Computed values

phosphorus (P), substitutional antimony in a sheet, 12.5% Sb substitution / HSE06@PBE (remark: doubtful) / electron affinity (EA) 4.03 eV
Cd3HgTe4 (space group Cm), (010) surface, 4.6 Å film / LDA / electron affinity (EA) 3.42 eV
SrZn2N2 (space group P-3m1, No. 164), (11-20)-oriented surface, d_slab = 7.1 Å / PBE / electron affinity (EA) 3.13 eV
germanium-I, (111)-oriented surface, 16.4 Å layer with hydrogen surface passivation / PBEsol / electron affinity (EA) 4.08 eV
Ga2AlN3 (space group P3m1), (11-20) surface, 7.9 Å film / LDA / electron affinity (EA) 4.05 eV
trirutile magnesium tantalate, (001)-oriented surface, d_slab = 18.4 Å / PBE / electron affinity (EA) 4.60 eV
sodium metathioborate (NaBS2) (space group P21/c, No. 14), (010)-oriented surface, d_slab = 8.2 Å / LDA / electron affinity (EA) 3.07 eV
B1 sodium iodide, (110)-oriented surface, d_slab = 11.3 Å / PBEsol / electron affinity (EA) 2.38 eV; vs lab value: NaI (Fm-3m): electron affinity 1.5 eV
alpha-germanium telluride, (11-20)-oriented surface, d_slab = 16.9 Å / SCAN / electron affinity (EA) 4.21 eV; vs lab value: GeTe (R3m): electron affinity 4.2 eV (2e+20 carriers per cm³, from Al-Al2O3-GeTe junction, tunnelling)
SnSiGe2 (space group P3m1, No. 156), (11-20)-oriented surface, 4.1 Å layer with hydrogen surface passivation / PBEsol / electron affinity (EA) 2.91 eV
silver diphosphide (AgP2) (space group P21/c, No. 14), (001)-oriented surface, d_slab = 14.2 Å / PBEsol / electron affinity (EA) 4.99 eV
Cd2I3Cl (space group R-3m), sheet, 1 layer / r2SCAN+D3(BJ) / electron affinity (EA) 3.92 eV